First-principles data

cubic EuF2 by BLYP -> transverse optical phonon frequency at the Γ point 155 cm^-1; vs experiment: zone-centre TO phonon 194 cm⁻¹ (fluorite, 298 K)
Na2Ti3O7 (P2_1/m) by revPBE+D3 (remark: the highest polar mode's) -> transverse optical phonon frequency at the Γ point 896 cm^-1